DFT results

## Na3SbO (P-1), start: r²SCAN
G0W0 from r2SCAN results
minimum direct gap from r²SCAN-based G₀W₀: 1.56 eV
minimum direct gap minus fundamental gap from G0W0 on top of r2SCAN: 0.02 eV

## Sb2SBr4 (P1)
r2SCAN+rVV10 results
mean atomic volume: 31 Å^3/atom

## Sr2NiF6 (strontium nickel fluoride) (P-3), ion: F, by: vacancy, directions: 1
r2SCAN+U+rVV10 (on a learned potential's structures, which DFT didn't relax again where its forces were small, with any size correction from that potential's own relaxations) results
diffusion barrier of fluorine vacancies along the easiest route: 0.15 eV

## CdSc2SeS3 (R-3m)
HSE06 results
calculated smallest direct band-gap energy Eg,dir: 1.73 eV

## SnNb2O6 (tin niobium oxide) (C2/c)
HSE06 results
calculated smallest direct band-gap energy Eg,dir: 2.63 eV

## LuCuO3 (lutetium copper oxide) (Pnma), (210) surface
r2SCAN+U+rVV10 results
remark: may be polar
γ_surf: 1.6 J/m²

## LaFe9Si4 (lanthanum iron silicide) (I4/mcm)
r2SCAN results
mass per unit volume: 6.61 g cm⁻³
energy relative to competing phases: 33 meV atom⁻¹
cohesive energy per atom: 4.90 eV/atom
density of states at the Fermi energy: 0.68 per eV per atom

## MgVO2 (magnesium vanadium oxide) (R-3m)
r2SCAN+U+rVV10 results
maximum local magnetic moment: 2.17 μ_B
saturation magnetization: 0.00 T
magnetic energy difference ΔE = E_other − EFM (lowest-energy other order): -268 meV per magnetic atom